At the GGA-PBEsol level, AgCuIn (Imm2) (at 3 GPa) shows a lattice constant a of 3.283 Å, a lattice constant b of 3.285 Å, a lattice constant c of 8.902 Å, a density of 9.900 g/cm³, a mean distance to the nearest neighbour of 2.706 Å and a mean distance from the In site to its 14 nearest neighbours of 2.948 Å.
According to GGA-PBE, orthorhombic elemental manganese (Fmmm) has a lattice constant a of 2.757 Å, a lattice constant b of 3.995 Å, a lattice constant c of 4.070 Å, a density of 8.141 g/cm³ and a mean distance to the nearest neighbour of 2.427 Å. Experimentally, Mn (cubic complex, I-43m) has a density of 7.47 g/cm³ (298 K).
At the GGA-PBEsol level, Hf2CN (R-3m) (-1% biaxial strain in the (0001) plane) shows a lattice constant a of 3.190 Å, a lattice constant c of 31.69 Å, a density of 13.67 g/cm³, a mean distance to the nearest neighbour of 2.245 Å, a shortest distance from C to its first shell of neighbours of 2.238 Å and a longest distance from C to its first shell of neighbours of 2.290 Å.
According to GGA-PBEsol, D022 TiAl3 (I4/mmm) (+1.5% biaxial strain in the (001) plane) has a lattice constant a of 3.878 Å, a lattice constant c of 8.498 Å, a density of 3.348 g/cm³, a mean distance to the nearest neighbour of 2.742 Å, a shortest distance from Al to its first shell of neighbours of 2.742 Å and a longest distance from Al to its first shell of neighbours of 2.876 Å. Experiment gives unstrained TiAl3 (I4/mmm) a density of 3.36 g/cm³. Experiment gives unstrained TiAl3 (I4/mmm) a = 3.848, c = 8.596 Å.
At the GGA-PBEsol level, orthorhombic PtAuRuAl (Pmmm) (at 9 GPa) shows a lattice constant a of 3.644 Å, a lattice constant b of 3.899 Å, a lattice constant c of 3.981 Å, a density of 15.27 g/cm³ and a mean distance to the nearest neighbour of 2.669 Å.
At the PBE+U level, SrCa2Co2O6 (I4/mmm) shows a lattice constant a of 3.882 Å and a lattice constant c of 19.19 Å.
According to r²SCAN, tetragonal ordered In0.2Ga0.8As (I-4) has a lattice constant a of 9.092 Å, a lattice constant c of 5.757 Å, a density of 5.361 g/cm³ and a mean distance to the nearest neighbour of 2.472 Å.
According to GGA-PBE, orthorhombic MoReMnB2 (Pnnm) has a lattice constant a of 7.213 Å, a lattice constant b of 9.405 Å and a lattice constant c of 3.090 Å.
According to DFT-LDA, Ca2AlTaO6 (I4/m) (at 8 GPa) has a lattice constant a of 5.227 Å, a lattice constant c of 7.601 Å, a density of 6.143 g/cm³, a mean distance to the nearest neighbour of 1.964 Å, a shortest distance from O to its first shell of neighbours of 1.851 Å and a longest distance from O to its first shell of neighbours of 1.949 Å.
At the GGA-PBEsol level, GaAl3N4 (Cm) (-1.2% biaxial strain in the (001) plane) shows a lattice constant a of 11.31 Å, a lattice constant b of 3.093 Å, a lattice constant c of 5.437 Å, a density of 4.077 g/cm³, a mean distance to the nearest neighbour of 1.887 Å and a shortest distance from Al to its first shell of neighbours of 1.875 Å.
At the GGA-PBEsol level, AgCuGa2Se4 (I-4) shows a lattice constant a of 5.727 Å, a lattice constant c of 11.17 Å, a density of 5.684 g/cm³ and a mean distance to the nearest neighbour of 2.431 Å.
According to GGA-PBE, rhombohedral NiZnSe2 (R-3m) ((0001)-plane biaxial strain: -0.8%) has a lattice constant a of 3.602 Å, a lattice constant c of 18.43 Å, a density of 6.785 g/cm³, a mean distance to the nearest neighbour of 2.536 Å, a shortest distance from Zn to its first shell of neighbours of 2.696 Å and a longest distance from Zn to its first shell of neighbours of 2.696 Å.